Computed values

[DD-RSH-CAM] galena (lead sulfide), substitutional oxygen impurity at the sulfur site: nearest-neighbor O-Pb distance (charge state 0) = 2.27 Å, O dopant offset from the lattice site at q = 0 = 0.82 Å